Calculated properties

| crystal | theory | remark | result |
|---|---|---|---|
| a-BN:H (64 at.% B, 7 at.% N and 29 at.% H, 2.025 g/cm3) | r2SCAN+rVV10 | a learned potential made the glass; this method failed its lab check; its conductivities tend to be low | harmonic (Allen-Feldman) thermal conductivity at 100 K 0.349 W/(m·K); harmonic (Allen-Feldman) thermal conductivity at 150 K 0.564 W/(m·K); harmonic (Allen-Feldman) thermal conductivity at 200 K 0.750 W/(m·K); harmonic (Allen-Feldman) thermal conductivity at 250 K 0.904 W/(m·K); harmonic (Allen-Feldman) thermal conductivity at 400 K 1.20 W/(m·K); harmonic (Allen-Feldman) thermal conductivity at 500 K 1.31 W/(m·K) |
| amorphous In75Zn13Ge12 oxide | r2SCAN+rVV10 | a learned potential made the glass; this method failed its lab check; its conductivities tend to be low | harmonic (Allen-Feldman) thermal conductivity at 600 K 0.832 W/(m·K) |
| amorphous antimony-selenium (59 at.% Sb and 41 at.% Se) | r2SCAN+rVV10 | a learned potential made the glass; this method failed its lab check; its conductivities tend to be low | harmonic (Allen-Feldman) thermal conductivity at 600 K 0.162 W/(m·K) |
| a-Sn$_{14.5}$Ga$_{13.7}$In$_{8.9}$O$_{62.9}$ | r2SCAN+rVV10 | a learned potential made the glass; this method failed its lab check; its conductivities tend to be low | harmonic (Allen-Feldman) thermal conductivity at 600 K 0.965 W/(m·K) |
| amorphous germanium-arsenic-tellurium-selenium (18 at.% Ge, 39 at.% As, 28 at.% Te and 15 at.% Se) | r2SCAN+rVV10 | a learned potential made the glass; this method failed its lab check; its conductivities tend to be low | harmonic (Allen-Feldman) thermal conductivity at 100 K 0.128 W/(m·K); harmonic (Allen-Feldman) thermal conductivity at 150 K 0.135 W/(m·K); harmonic (Allen-Feldman) thermal conductivity at 200 K 0.138 W/(m·K); harmonic (Allen-Feldman) thermal conductivity at 250 K 0.139 W/(m·K); harmonic (Allen-Feldman) thermal conductivity at 400 K 0.141 W/(m·K); harmonic (Allen-Feldman) thermal conductivity at 500 K 0.141 W/(m·K) |
| amorphous germanium-arsenic-selenium (42 at.% Ge, 28 at.% As and 30 at.% Se) | r2SCAN+rVV10 | a learned potential made the glass; this method failed its lab check; its conductivities tend to be low | harmonic (Allen-Feldman) thermal conductivity at 100 K 0.189 W/(m·K); harmonic (Allen-Feldman) thermal conductivity at 150 K 0.204 W/(m·K); harmonic (Allen-Feldman) thermal conductivity at 200 K 0.211 W/(m·K); harmonic (Allen-Feldman) thermal conductivity at 250 K 0.214 W/(m·K); harmonic (Allen-Feldman) thermal conductivity at 400 K 0.218 W/(m·K); harmonic (Allen-Feldman) thermal conductivity at 500 K 0.219 W/(m·K) |
| a-In$_{22.7}$Ga$_{11.7}$Sn$_{4.7}$O$_{60.9}$ | r2SCAN+rVV10 | a learned potential made the glass; this method failed its lab check; its conductivities tend to be low | harmonic (Allen-Feldman) thermal conductivity at 600 K 0.891 W/(m·K) |
| a-BN:H (68 at.% B, 5 at.% N and 27 at.% H, 1.881 g/cm3) | r2SCAN+rVV10 | a learned potential made the glass; the alloy has partly unmixed; this method failed its lab check; its conductivities tend to be low | harmonic (Allen-Feldman) thermal conductivity at 600 K 1.24 W/(m·K) |
| amorphous boron-nitrogen (68 at.% B and 32 at.% N, 3.021 g/cm3) | r2SCAN+rVV10 | a learned potential made the glass; this method failed its lab check; its conductivities tend to be low | harmonic (Allen-Feldman) thermal conductivity at 600 K 3.20 W/(m·K) |
| a-Zr$_{31.7}$Ti$_{1.7}$O$_{66.7}$ | r2SCAN+rVV10 | a learned potential made the glass; this method failed its lab check; its conductivities tend to be low | harmonic (Allen-Feldman) thermal conductivity at 600 K 1.28 W/(m·K) |
| amorphous silicon-antimony-selenium (19 at.% Si, 27 at.% Sb and 54 at.% Se) | r2SCAN+rVV10 | a learned potential made the glass; this method failed its lab check; its conductivities tend to be low | harmonic (Allen-Feldman) thermal conductivity at 600 K 0.128 W/(m·K) |
| amorphous Zn64In22Zr14 oxide | r2SCAN+rVV10 | a learned potential made the glass; this method failed its lab check; its conductivities tend to be low | harmonic (Allen-Feldman) thermal conductivity at 600 K 0.951 W/(m·K) |
| a-La$_{27.7}$Hf$_{10.2}$O$_{62}$ | r2SCAN+rVV10 | a learned potential made the glass; this method failed its lab check; its conductivities tend to be low | harmonic (Allen-Feldman) thermal conductivity at 600 K 0.812 W/(m·K) |
| amorphous Sn74Zn26 oxide | r2SCAN+rVV10 | a learned potential made the glass; this method failed its lab check; its conductivities tend to be low | harmonic (Allen-Feldman) thermal conductivity at 100 K 0.452 W/(m·K); harmonic (Allen-Feldman) thermal conductivity at 150 K 0.602 W/(m·K); harmonic (Allen-Feldman) thermal conductivity at 200 K 0.705 W/(m·K); harmonic (Allen-Feldman) thermal conductivity at 250 K 0.777 W/(m·K); harmonic (Allen-Feldman) thermal conductivity at 400 K 0.888 W/(m·K); harmonic (Allen-Feldman) thermal conductivity at 500 K 0.922 W/(m·K) |
| amorphous gallium-germanium-selenium (22 at.% Ga, 15 at.% Ge and 63 at.% Se) | r2SCAN+rVV10 | a learned potential made the glass; this method failed its lab check; its conductivities tend to be low | harmonic (Allen-Feldman) thermal conductivity at 600 K 0.194 W/(m·K) |
| amorphous Al49Zr20K17B14 oxide | r2SCAN+rVV10 | a learned potential made the glass; this method failed its lab check; its conductivities tend to be low | harmonic (Allen-Feldman) thermal conductivity at 600 K 0.933 W/(m·K) |